Q: What does ωB97X-D3(BJ) give for gaseous SnCl4(PMe3) (name: tetrachloro(trimethylphosphine)tin)?
A: The maximum Cl-Sn-P angle is 180 °.